1. HfZrO4 (Pc), W on Hf's site, polar orthorhombic phase, Hf and Zr in alternate (001) planes, charge 0, spin 1, about C1 symmetry, nucleus: Hf with 7 O at 2.05 to 2.25 Å, 3.53 Å from the atom with the most spin: r²SCAN on HSE06 geometries net spin on the atom (in its Voronoi cell) 0.003 electrons
2. aluminum nitride (AlN), substitutional Y impurity at the Al site next to a substitutional B impurity at the Al site (Y_Al–B_Al), charge -1, spin 1/2, about Cs symmetry, nucleus: Y with 5 N at 2.16 to 2.62 Å, part of the defect, 3.17 Å from the atom with the most spin: DD-PBE0 on HSE06 geometries net spin on the atom (in its Voronoi cell) 0.024 electrons
3. monoclinic HfO2 (P21/c), Ti on Hf's site next to Zr on Hf's site, charge -1, spin 1/2, about C1 symmetry, nucleus: Hf with 7 O at 2.05 to 2.25 Å, 3.41 Å from the atom with the most spin: DD-PBE0 on HSE06 geometries net spin on the atom (in its Voronoi cell) 0.003 electrons
4. gallium arsenide (GaAs), vacancy on the Ga sublattice next to a substitutional Se impurity at the As site (V_Ga–Se_As), charge -1, spin 1/2, about Cs symmetry, nucleus: Ga with 4 As at 2.43 to 2.47 Å, 2.43 Å from the atom with the most spin, mean of 2 alike: DD-PBE0 on HSE06 geometries (remark: probably depends on the cell's size) net spin on the atom (in its Voronoi cell) 0.008 electrons
5. monoclinic ZrO2 (P21/c), Nb on Zr's site next to interstitial F, charge -1, spin 1/2, about C1 symmetry, nucleus: Zr with 7 O at 2.05 to 2.30 Å, 3.38 Å from the atom with the most spin: r²SCAN on HSE06 geometries net spin on the atom (in its Voronoi cell) 0.004 electrons
6. zinc-blende SiGe (F4̄3m), F in an interstitial position next to a substitutional B impurity at the Ge site (Fᵢ–B_Ge), an ordered alloy, charge -1, spin 1/2, about Cs symmetry, nucleus: Si with 4 Ge at 2.35 to 2.40 Å, 2.35 Å from the atom with the most spin: DD-PBE0 on HSE06 geometries (remark: this charge is never the stable one; probably depends on the cell's size) net spin on the atom (in its Voronoi cell) 0.037 electrons
7. indium phosphide (InP), P-on-In antisite next to a substitutional Mg impurity at the In site (P_In–Mg_In), charge 0, spin 1/2, about C1 symmetry, nucleus: P with 1 P at 2.27 Å and 3 In at 2.61 to 2.68 Å, 4.0 Å from the atom with the most spin: DFT-HSE06 net spin on the atom (in its Voronoi cell) 0.062 electrons, net s spin on the atom (in its PAW sphere) 0.004 electrons, net p spin on the atom (in its PAW sphere) 0.023 electrons, net d spin on the atom (in its PAW sphere) 0.002 electrons
8. cubic yttrium oxide, substitutional N impurity at the O site next to a substitutional N impurity at the O site (N_O–N_O), charge +1, spin 1/2, about C2 symmetry, nucleus: Y with 5 O at 2.23 to 2.30 Å and 1 N at 2.46 Å, 2.46 Å from the atom with the most spin, mean of 4 alike: PBEsol on HSE06 geometries net spin on the atom (in its Voronoi cell) 0.026 electrons
9. 4H-silicon carbide, C interstitial next to a substitutional Ti impurity at the Si site (Cᵢ–Ti_Si), 4H polytype, charge +1, spin 1/2, on the quasi-cubic site of Si, about Cs symmetry, nucleus: Si with 4 C at 1.86 to 1.93 Å, 4.54 Å from the atom with the most spin: PBEsol on HSE06 geometries (remark: this charge is never the stable one) net spin on the atom (in its Voronoi cell) 0.022 electrons
10. hexagonal lanthanum oxide (P3̄m1), vacancy on the O sublattice next to a substitutional Si impurity at the La site (V_O–Si_La), charge +2, spin 1/2, on the O site with 6 La at a mean 2.73 Å, about Cs symmetry, nucleus: La with 6 O at 2.33 to 2.66 Å, 3.85 Å from the atom with the most spin, mean of 2 alike: r²SCAN on HSE06 geometries net spin on the atom (in its Voronoi cell) 0.153 electrons
11. zircon (ZrSiO₄), substitutional Al impurity at the Si site next to a substitutional Al impurity at the Si site (Al_Si–Al_Si), charge -1, spin 1/2, about Cs symmetry, nucleus: Si with 4 O at 1.62 to 1.63 Å, 3.55 Å from the atom with the most spin, mean of 2 alike: PBEsol on HSE06 geometries (remark: this charge is never the stable one) net spin on the atom (in its Voronoi cell) -0.001 electrons
12. alpha-quartz silica, substitutional Hg impurity at the Si site (Hg_Si), charge +1, spin 3/2, about C1 symmetry, nucleus: Si with 4 O at 1.59 to 1.69 Å, 3.96 Å from the atom with the most spin: DFT-HSE06 (remark: a lower, rearranged state exists; the ground state is unsure) net spin on the atom (in its Voronoi cell) -0.012 electrons, net s spin on the atom (in its PAW sphere) -0.003 electrons, net p spin on the atom (in its PAW sphere) -0.009 electrons, net d spin on the atom (in its PAW sphere) -0.003 electrons